{"compound": "trigonal PdAu2In2", "space_group": "No. 164", "method": "DFT (r2SCAN)", "energy of formation [eV per atom]": -0.3}